Calculated properties

Q: What does r²SCAN+rVV10 give for a free-standing Hf$_{0.5}$Zr$_{0.5}$O$_2$ slab (parent phase: non-polar orthorhombic Pbcn, orientation: (101), cation layers: 8) (indexed on a 4.9 × 5.7 × 5.2 Å cell, Hf and Zr in alternate planes, bare) (remark: not checked against measurements; it may have no barrier to the lower form; only metastable)?
A: The average bond length in cation layer 7 from the surface with the higher vacuum level is 2.133 Å and the average bond length in cation layer 8 from the surface with the higher vacuum level is 2.082 Å.

Q: What does r²SCAN+rVV10 give for a free-standing HfO$_2$ slab (parent phase: monoclinic P21/c, orientation: ($\bar{1}$01), cation layers: 8) (with 1 NH3 taken up on each face per 35 Å² cell) (remark: not checked against measurements; sensitive to the arrangement of H)?
A: The average bond length in cation layer 7 from the surface with the higher vacuum level is 2.123 Å and the average bond length in cation layer 8 from the surface with the higher vacuum level is 2.111 Å.